Calculated properties

SrGe₃Se₄ (R3m) was studied in B3LYP, where its static permittivity equals 18.7.

Within r2SCAN+rVV10, with HSE06's ε∞, BeFeF₄ (Cmcm) is found to have a static permittivity of 5.3.

Within r2SCAN+U, with HSE06's ε∞, NbMoO₄ (I4₁md) is found to have a static permittivity of 53.5.

ordered Sn₀.₅Ge₀.₅Se (P2₁3) was studied in r2SCANh, where its static permittivity equals 20.0.

Na₂TiF₆ (R3) was studied in r²SCAN, where its static permittivity equals 5.0.

Within r2SCAN, with HSE06's ε∞, GdB3O6 (P-1) is found to have a static permittivity of 6.8.

AuSi2AsP2 (Cmc21) was studied in HSEsol, where its static permittivity equals 15.2.

Within r2SCAN, with HSE06's ε∞, Gd₂Si₂O₇ (Fd3̄m) is found to have a static permittivity of 17.6.

In experiments on BaTa2O6 (phase not stated), the static permittivity is 22 (film). BaTa2O6 (C2/m) was studied in r2SCANh, where its static permittivity equals 13.1.

Within r2SCAN+U, with HSE06's ε∞, GdTiMoO6 (Pna21) is found to have a static permittivity of 53.6.

Within r2SCANh, K₂CdSnTeSeS₂ (P1) is found to have a static permittivity of 10.1.

HfSi2O6 (C2) was studied in r²SCAN, where its static permittivity equals 4.8.

Sb₂OSeS (P1̄) was studied in HSE06+D3, where its static permittivity equals 37.1.

TaVO₅ (P4/n) was studied in r2SCAN+U+rVV10, where its static permittivity equals 22.6.

Within r²SCAN, Ca₇Si₁₆O₃₉ (R3) is found to have a static permittivity of 4.9.

Sc(C₂H₃O₃N₂)(OH)F (Cc) was studied in HSE06, where its static permittivity equals 6.4.